Computed values

At the HSE06 level, In4Au2LuY (space group Amm2, #38) shows an E_form of -0.57 eV/atom.
According to PBEsol, YSH (space group P-6m2) has an E_form of -1.66 eV/atom.